| compound | symmetry | case | method | remark | result |
|---|---|---|---|---|---|
| substitutional tungsten (W_Hf) near the interface in an amorphous HfO2-on-SiO2 stack, both layers amorphous | - | layer: amorphous HfO2, distance from interface 2: 0.3 Å, bonded atoms: 7 O | TASK | one site in one model; includes a wider rearrangement of the stack; not converged with the cell's size; the same calculation in HSE06 missed its lab check | (-1/-2) charge transition level above the a-HfO2 VBM 3.12 eV; (-2/-3) charge transition level above the a-HfO2 VBM 3.97 eV |
| amorphous Ga-Zn-O with Ga:Zn = 1:2 | - | metal with a share of the trapped electrons at interstitial H (charge -1; with two electrons trapped on metals) | r2SCAN ΔSCF | not checked against measurements; a learned potential made the glass; some sites may ionize in a larger cell; most sites include a lasting rearrangement of the glass; most sites are probably less stable than at charge +1 | intersite spread in the chemical shift of the Zn 2p photoelectron binding energy (1σ, restricted to the 38 sites where that atom is Zn) 0.31 eV |
| clean In0.5Ga0.5As(110) | - | F atom (bonded to Ga and In of the surface) of reacted NF3 (split into F2N (on As) and F (on Ga and In)), θ = 0.69 nm⁻² | r2SCAN ΔSCF on r2SCAN+rVV10 geometries | its lab check passed, but had no case like this; the alloy is an ordered stand-in; other products may be lower | F 1s core-level binding energy (CLBE, from the surface's pre-adsorption vacuum level, aligned to one measured peak) 689.29 eV |
| ordered Hf0.5Zr0.5O2 | Pc | antimony-on-hafnium substitution (Sb_Hf), μ_tot(q = -2) = 1 μB, μ_tot(q = -3) = 0 μB, q = -3 in a metastable atomic configuration | HISS | one charge is never the lowest (negative U); the same atoms are lower as another defect; the host also self-traps holes; such values missed their lab check | vertical PL energy, valence band hole captured by the defect at q = -3 4.34 eV |
| bare Pt(111) substrate | - | ordered monolayer of the carboxylic acid C13H10O2 (R-COOH → RCOO* + ½ H2, R = biphenyl-4-yl) | optB88-vdW on rev-vdW-DF2 geometries | not checked against measurements; a small difference, which magnifies errors | grafting energy per additional molecule between grafting densities of 3.75 and 4.28 nm⁻² (negative = favourable) -1.8 eV; grafting energy per additional molecule between grafting densities of 4.28 and 5.00 nm⁻² (negative = favourable) -1.5 eV |
| rhombohedral YOF | R-3m | interstitial Cr | DD-RSH-CAM | a lower state may be missing; less sure for a partly filled d or f shell; a charge may not be stable; an unsure finite-size correction; the carriers may be the host's own; the host's gap may be too wide; this method missed its lab check | charge-state transition level (5+/4+) referenced to the VBM 0.17 eV; charge-state transition level (5+/4+) under the CBM 8.35 eV |
| amorphous indium gallium zinc oxide with an atomic ratio of In:Ga:Zn = 2:1:3 | - | Zn atom (bonded to 4 O; 2.62 Å from the defect) at an O vacancy holding one H (charge +1; as H on metal; the missing O was bonded to 1 In and 2 Zn; nearest metals Zn at 1.8 Å, In at 2.0 Å, Zn at 2.6 Å, Zn at 3.4 Å and Zn at 3.4 Å) | r²SCAN | not checked against measurements; a learned potential made the glass; without the cell's charged background, about 0.2 eV higher per unit of positive charge; with the core hole its sign may differ | Zn 1s binding energy shift in the initial-state approximation, relative to the Zn mean in the pristine film 0.79 eV; initial-state Zn 1s core-level shift (CLS) from the same atom's binding energy in the pristine structure 0.68 eV |
| SiO2(101) (α-cristobalite, 4.9 single silanols/nm²) | - | band of the bend of OH bonded to Si (mixed with the Si-O stretch of OH bonded to Si; motion of the slab's own bonds; the lower in wavenumber of 2 such; 2 modes per cell) at the reacting site after the step La-O-H* + HfCl4 → La-O-HfCl3* + HCl (earlier: LaCp3 binds at O-H and loses Cp as CpH, then H2O replaces the grafted group's Cp with OH, releasing CpH (twice)), in-plane cell area of 1.6 nm² | r2SCAN+rVV10 | such values missed their lab check in r2SCAN+rVV10; the product may have lower forms; less sure, as it couples to atoms that were held | harmonic wave number of the lowest-energy mode in the band 851 cm^-1; harmonic wave number of the uppermost mode in the band 884 cm^-1 |
| beta-gallium oxide | C2/m | magnesium-sulfur pair (Mg_Ga–S_O), charge +3, at a 6-fold site of Ga and a 3-fold site of O, C1 symmetry, local vibrational mode: the highest of 2, mainly a stretch of O-S | r²SCAN | its lab check passed, but had no case like this; may lie within the host's longitudinal optical band | ω_harm 847 cm^-1; harmonic vibrational wavenumber after ³²S → ³⁴S isotopic substitution at the S atom of the defect 840 cm^-1; ¹⁸O-labelled mode wavenumber in the harmonic approximation (label replacing one ¹⁶O at 1.60 Å from the S of the defect) 821 cm^-1 |
| added sulfur atom in amorphous Ta2N | - | in one cell, at the most stable site, with nearby atoms Ta 2.38, Ta 2.39, Ta 2.41, Ta 2.47, Ta 2.53, Ta 2.62, Ta 2.93 Å away | r²SCAN | a most stable site has a host atom moved to another place, and a lower one may have been missed; a learned potential made the glass | net Bader charge of the sulfur atom -1.49 e; S partial volume (approx.) 10.5 Å3; maximum atomic displacement in the host (occurring for N) 2.84 Å |
| Ga(CH3)2F + Al(CH3)3 → Ga(CH3)3 + Al(CH3)2F (gas-phase ligand exchange) | - | - | ωB97X-D3(BJ) | - | ΔS_r(T = 298 K, P = 1 bar) -0.3 J/(mol K); zero-point vibrational energy contribution to the heat of reaction 1.3 kJ mol⁻¹ |
| clean InP(110) surface | - | reaction H2O(g) → OH* + H* (dissociative adsorption; OH goes to the In atom and H to the P atom) at two top atoms that face each other across a trough (bare In and bare P), in-plane supercell area of 1.47 nm² | HSE06-D3(BJ)//r2SCAN+rVV10 | not checked against measurements | energy of adsorption of the unreacted species (exothermic taken as negative) -0.93 eV; energy of reaction from isolated reactants to product -0.14 eV |
| calcium fluoride | Fm-3m | interstitial germanium diffusion, path: the lowest for long-range travel, charge +2 | HSE06 | depends on the cell's size; not checked against measurements | ΔP_min, lowest principal value of the transition-state elastic dipole tensor less the orientational average of the ground-state one (P > 0 for expansion) 1.8 eV; second-largest eigenvalue of the migration dipole tensor P_sad − ⟨P_gs⟩, ground state averaged over its orientations, positive sign for dilation 12.0 eV; maximum eigenvalue of the elastic dipole difference P_saddle − ⟨P_gs⟩, with ⟨ ⟩ the average over orientations (positive = expansive) 14.6 eV |
| Ni adatom on free-standing monolayer GeSe (puckered) | - | - | rev-vdW-DF2 | the same atoms are lower as another defect; its spin or shape changed in this method; such values missed their lab check | charge-state transition level (0/1-) referenced to the VBM 1.20 eV; charge-state transition level (0/1-) under the CBM -0.01 eV; (0/-1) transition level referenced to vacuum -3.51 eV |
| the gas-phase dissociative ionization e⁻ + PdF(acac) → PdF + acac⁺ (rearranged) + 2 e⁻ | - | acac: acetylacetonato | r2SCAN-D4//ωB97X-D3(BJ) | not checked against measurements | 0 K thermochemical limit for the reaction 11.62 eV |
| alpha-alumina | - | carbon-lanthanum pair (C_Al–La_Al), charge -2, C1 symmetry, local vibrational mode: the 2nd highest of 2, mainly a stretch of O-C | r²SCAN | its lab check passed, but had no case like this | harmonic isotopic shift Δν relative to ¹²C on ¹³C labeling of the defect's C atom -14.5 cm^-1; ¹⁶O → ¹⁸O isotope shift of the harmonic frequency for an O atom 1.45 Å from the defect C atom -12.7 cm^-1 |
| HfO2 on Si(001) | - | O atom (bonded to 2 Si at 1.66 to 1.67 Å with an angle of 142°; 1.7 Å from the defect's centre; 0.1 Å into the amorphous HfO2 from the interface) at a Si dangling bond (backed by two Si and one O) (charge 0; spin moment 1 μB; 0.5 Å into the Si from the interface) in a stack | HSE06 | one small model of the interface | net charge on O from ground-state IAO population analysis -0.88 e |
| (100)-oriented Si slab with a 2×1 reconstruction and every dimer atom singly terminated by H | - | one impact of a neutral 50 eV Ar atom, incident 75° off normal, on a line 1.98 Å from H 1.4 Å above the top and 1.01 Å from H 1.4 Å above the top, slab at 0 K, depth measured down from the highest host atom, negative above it | r2SCAN molecular dynamics | one trajectory, not a mean | increase in potential energy at t = 26 fs 0.34 eV; increase in potential energy at t = 30.2 fs 1.08 eV; increase in potential energy at t = 36.2 fs 2.49 eV; increase in potential energy at t = 74.1 fs 6.52 eV; increase in potential energy at t = 125.2 fs 6.97 eV; increase in potential energy at t = 176 fs 11.73 eV |
| reaction SiO* → O* + Si* on Si-terminated Mo3Si(110) precovered with 17.7 Si per nm² | - | in-plane cell area 1.35 nm² | optB88-vdW//rev-vdW-DF2 | the same calculation in rev-vdW-DF2 missed its lab check on clean surfaces' barriers; the barrier may be too high, as the path starts above the reactants' lowest state; the search may have missed a lower arrangement of the layer | apparent activation barrier, referenced to the gas-phase reactant -1.76 eV; coverage-induced shift of the transition-state energy from its clean-surface value, both relative to the gas phase 0.05 eV |
| a Ga dangling bond (backed by two As and one O) near the interface of Al2O3 on Ga-terminated GaAs(001) | - | 0.8 Å into the GaAs from interface 1, the upper cation-terminated (001) face of GaAs against Al2O3, total charge 0, reaction: among the atoms of Ga-H + HF, a step that breaks Ga-H, Al-O, Al-O, O-Al and F-H and forms Ga-O, O-Al, O-Al, Al-F, Al-F, Al-O, Al-O and H-H | RPBE | one path at one site in one model; a more direct path may be much lower; not checked against measurements | ΔE_TS relative to a lone neutral passivated DB and HF gas 1.46 eV |
| amorphous indium gallium zinc oxide with an atomic ratio of In:Ga:Zn = 3:2:1 | - | In atom (bonded to 6 O; to 5 O without the defect; 2.72 Å from the defect) at an O vacancy holding two H (charge +2; as one H on metal and a hydroxyl; the missing O was bonded to 2 In and 1 Ga; nearest metals In at 2.0 Å, In at 2.1 Å, Ga at 2.8 Å, Ga at 3.0 Å and Ga at 3.4 Å) | LAK on r2SCAN geometries | such values missed their lab check, which had only other elements; a learned potential made the glass; the sign means little, as η is near 1 | C_Q (e²qQ/h) of ¹¹⁵In 308 MHz |
| the reaction SiH3CH3* → SiH2CH3* + H* on Si-terminated MnP-type RhSi(011) (axes b < a < c) precovered with 4.4 PF3 per nm² | - | 1.58 nm² cell | harmonic transition-state theory on r2SCAN+rVV10//rev-vdW-DF2 | the same calculation in rev-vdW-DF2 missed its lab check on clean surfaces' barriers; any barrier to entering the layer is left out | log₁₀ of the reaction probability per gas-surface collision at 300 °C, without blocking by the layer -1.2 |
| Si-doped InAlP2 (P-4m2, 1.4×10²¹ cm⁻³, 12.5% of Al sites substituted) | - | ordered-alloy model without spin-orbit coupling, periodic arrangement of neutral dopant atoms, undoped bulk r2SCAN cell dimensions | TASK on r2SCAN geometries | not checked against measurements; the sampled k-points may miss some valleys | Fermi level referenced to the CBM in the charged, jellium-compensated undoped cell with as many conduction electrons 0.306 eV |
| bare Ir(111) | - | N atom (bonded to 2 C and Si; one of 2 alike) of intact adsorbed SiH2(NEt2)2, coverage 0.63 per nm² | RPBE ΔSCF on r2SCAN+rVV10 geometries | not checked against measurements; at best metastable, as a reacted form is lower | core-level N 1s binding-energy shift (relative to N bonded to 2 C and Si in gaseous SiH2(NEt2)2, after adding the adsorbate-free surface's work function) -0.10 eV |